crystal & space group & case & method & remark & result \\
\hline
underdense amorphous InGaZnO4 of density 5.53 g/cm³ & - & O atom (bonded to 2 Ga at 1.77 to 1.78 Å), non-defective cell, melt-quench realization 7 & HSE06 on r2SCAN geometries & such values missed their lab check; a learned potential made the glass & ¹⁷O QCC (C_Q) 5.20 MHz \\
C & Fd-3m, No. 227 & Te_C defect, defect charge +2, concentration 1e20 cm⁻³, carrier-phonon scattering not included & HSE06 (partly with r2SCAN force constants) + T-matrix and Boltzmann transport & the same calculation in r2SCAN missed its lab check on dopants that give free carriers; from a small supercell, whose images affect the defect strongly & lattice thermal conductivity κ_L at 200 K 662 W/(m·K); lattice thermal conductivity κ_L at 400 K 475 W/(m·K); lattice thermal conductivity κ_L at 600 K 438 W/(m·K) \\
gas-phase reaction BMe2Cl → BMe2 + Cl & - & - & r2SCAN-D4//PBE0-D3(BJ) & not checked against measurements & DH_298 (bond dissociation enthalpy) 508.2 kJ mol⁻¹ \\
amorphous In-Zn-O with In:Zn = 1:2 & - & Zn atom (bonded to 4 O; 3.78 Å from the defect) at interstitial H (charge -1; as H on metal; nearest metals Zn at 1.7 Å, Zn at 1.8 Å, In at 2.1 Å, Zn at 3.1 Å and Zn at 3.7 Å) & HSE06 on r2SCAN geometries & such values missed their lab check; a learned potential made the glass; usually not the lowest form at this charge & ⁶⁷Zn quadrupolar coupling constant C_Q -13.5 MHz \\
SiCl + H → HCl + Si (all species adsorbed on Si-terminated PtSi(011), cell axes b < a < c) & - & - & harmonic transition-state theory on r2SCAN+rVV10//rev-vdW-DF2 & the same calculation in rev-vdW-DF2 missed its lab check on barriers & log₁₀(k_1/s⁻¹), forward step, per site with θ = 1 for each adsorbed reactant, T = 200 °C -7.3; log₁₀(k_1/s⁻¹), forward step, per site with θ = 1 for each adsorbed reactant, T = 300 °C -3.7; log₁₀(k_1/s⁻¹), forward step, per site with θ = 1 for each adsorbed reactant, T = 400 °C -1.1; log10 of the reverse reaction rate per site in s⁻¹ at unit coverages and 300 °C 10.5 \\
isolated neutral P–Rh atom pair & - & lowest electronic state found, unrestricted calculation & scalar-relativistic LDA & unlike r2SCAN's & difference between the numbers of majority- and minority-spin electrons at 0.7 Å 0.00; difference between the numbers of majority- and minority-spin electrons at 1.3 Å 0.00; difference between the numbers of majority- and minority-spin electrons at 2 Å 0.00 \\
amorphous In-Zn-O with In:Zn = 1:1 & - & In atom (bonded to 5 O and 1 H; to 6 O without the defect; 2.33 Å from the defect) at an O vacancy holding two H (charge +2; as one H on metal and a hydroxyl; the missing O was bonded to 4 In; nearest metals In at 1.9 Å, In at 2.2 Å, In at 2.3 Å, In at 2.3 Å and Zn at 3.5 Å) & r2SCAN meta-GGA & such values missed their lab check, which had only other elements; a learned potential made the glass; the sign means little, as η is near 1 & indium-115 quadrupolar coupling C_Q 133 MHz; η_Q 0.96 \\
clean m-ZrO2(-111) & - & C atom (bonded to O and Mo, and to O of the surface) of intact adsorbed Mo(CO)6, adsorbate coverage of 0.75 per nm² & HSE06 ΔSCF on r2SCAN+rVV10 geometries & its lab check passed, but had no case like this & C 1s BE (vs. E_vac of the adsorbate-free surface, one-point calibration to experiment) 292.29 eV \\
amorphous Si3N4 with surface densities of 4.3 NH2 and 4.3 NH per nm² & - & Mo(CO)6 adsorbed on a full inhibitor layer of hexafluoroacetylacetone (enol) (bound by Hhfac + NH2* → C5HO2F6* + NH3; 1.7 per nm²), less one molecule per cell,, in-plane cell area 1.16 nm² & optB88-vdW//r2SCAN+rVV10 & not checked against measurements; one patch of a glass that a learned potential made; the slab has a lower form & non-dissociative adsorption energy (negative if bound) -0.89 eV \\
Al1 Sb1 & F-43m, No. 216 & Si_i defect & r2SCAN+rVV10 & the spin is unsure; a lower state may be missing & no. of unpaired electrons for defect charge +2 0.0; no. of unpaired electrons for defect charge +1 1; no. of unpaired electrons for defect charge 0 0.0; no. of unpaired electrons for defect charge -2 0.0; m_loc(Si), q = +1, PAW-sphere projection 0.15 μB \\
gas-phase ion-pair formation e⁻ + Zr(NH2)2(NMe2)2 → Zr(NH2)2(NMe2)⁺ + NMe2⁻ + e⁻ & - & - & r2SCAN-D4//ωB97X-D3(BJ) & not checked against measurements & thermodynamic threshold energy at 0 K 8.59 eV \\
bare molybdenum(110) & - & inhibitor layer of pivalic acid (bound by tBuCOOH → C5H9O* + O* + ½ H2), in-plane cell area 1.54 nm² & RPBE//r2SCAN+rVV10 & r2SCAN+rVV10 missed its lab check on layers' densities and losses; the first product reacted further & saturation packing density, limited by available sites or by a loss of over 2.0 eV in energy gain relative to the first molecule 2.6 molecules per nm² \\